Computed values

Crystal	Symmetry	Case	Functional	Remark	Result
ZrNiAuAl	-	(10-10)-cut slab, about 11 Å thick, with Pd for the outermost Au	PBEsol	-	mean nearest-neighbour distance 2.514 Å; height difference Δz between the highest and lowest atoms 9.621 Å; dNN between a substituted site and the rest of the film 2.503 Å
HfPtGe	Pnma	neutral Pt interstitial, 24-atom cell	HSE06	-	calculated E_LUMO − E_HOMO 0.000 eV
BiN9	P-1	C substituting for N (site 1 of 9), 1 in 36	r2SCAN+D3(BJ)-ATM	-	net spin magnetisation per cell 1 μ_B; max. atomic spin moment ms 0.244 μ_B
tetragonal ordered Cs0.5Rb0.5SrSb	No. 99	-	PBEsol+D3(BJ)	-	electron band mass 0.21 m0
SnSi	Cm	-	r2SCAN	-	mean atomic volume 26.9 Å3/atom
trigonal TlCdSbBr6	No. 149	neutral point defect H_i, 27-atom cell	CAM-B3LYP	-	calculated widest band gap in the vicinity of the Fermi level 4.672 eV; calculated E_LUMO − E_HOMO 4.672 eV; net spin magnetisation per cell 1 μ_B; max. atomic spin moment ms 0.611 μ_B
monoclinic ordered Cd0.8Hg0.2S0.4Se0.6	No. 8	-	PET-OMAD-S (machine-learned potential)	-	incompressibility 54 GPa
chalcopyrite AgAlS2	I-42d	Re substituting for Ag, 1 in 8	optB86b-vdW	-	net spin magnetisation per cell 1.999 μ_B; max. atomic spin moment ms 1.265 μ_B
tetragonal Fe4Ni3Pt	No. 139	-	MACE-MPA-0 (machine-learned potential)	-	arithmetic mean of the Voigt and Reuss shear moduli 80.23 GPa; Young's modulus (Voigt–Reuss–Hill average) 210.6 GPa; highest phonon frequency at q = 0 for the cell used in the calculation 278.1 cm⁻¹; mixing energy relative to FePt and FeNi in the P4/mmm structure 6.389 meV per atom; polycrystalline Poisson's ratio ν (Hill average) 0.313; longitudinal sound velocity vl (polycrystalline) 5.383 km s⁻¹
MoSi2-type Ti2Pd	No. 139	point defect Na_Ti, 1 in 18	r2SCAN	doubtful	substitution energy 2.75 eV
monoclinic ThZr2O6	No. 12	-	r2SCAN+D3(BJ)-ATM	doubtful: it includes the strain energy of another functional's geometry	ΔEf -3.84 eV atom⁻¹
orthorhombic TaWCo6	No. 25	-	PBEsol	-	calculated band gap 0.00 eV
hexagonal ordered Hf0.5Zr0.5As0.5P0.5	No. 186	point defect Sb_P, 1 in 8	rev-vdW-DF2	doubtful: it includes the strain energy of another functional's geometry	substitution energy 2.69 eV
Zr4NO	I41md	(110) surface, 10.7 Å film	vdW-DF3-opt2	-	work function 3.64 eV
hexagonal ZrNb3N4 (11-20) surface	No. 187	4.5 Å film	SevenNet-0 (machine-learned potential)	-	specific surface energy 1.71 J/m2
CdHgS2	P3m1	(11-20) surface, 4.1 Å film	r2SCAN	-	CBM depth below vacuum 3.84 eV
hexagonal Mg4Zn3	No. 191	point defect Ag_Mg (14-fold site), 1 in 24	PET-OMAD-S (machine-learned potential)	-	substitution energy -0.31 eV
rhombohedral Mg2InN	No. 166	neutral point defect Mg_In, 28-atom cell, from the pure elements	PBEsol	-	E_form 0.14 eV
orthorhombic FeCo4Pt5	No. 47	neutral point defect v_Pt (site 2 of 3), 40-atom cell, from the pure elements	r2SCAN	-	E_form 2.13 eV
Np2Rh2In	P4/mbm	(100) surface, 3.7 Å film	HSE06	-	mean density of states in a window of roughly ±0.2 eV centred on EF 0.400 states/eV per atom; spin polarization near the Fermi level -2.78 %
tetragonal ZrTa5Nb4 (110) surface	No. 123	9.3 Å film	r2SCAN	-	specific surface energy 2.23 J/m2
Ga2AlP3	C2	-	r2SCAN	-	mean atomic volume 20.3 Å3/atom
15R-zinc sulfide	-	point defect Sb_S (site 4 of 5), 20% Sb	PBE0	-	calculated E_LUMO − E_HOMO 0.000 eV
rhombohedral Fe3Se4 (triiron tetraselenide)	No. 148	point defect S_Se (4-fold site), 1 in 16	PBEsol+DMFT	-	highest long-lived on-site d-electron moment in the paramagnetic (PM) phase 0.987 μ_B; maximum instantaneous local moment of a d shell 1.968 μ_B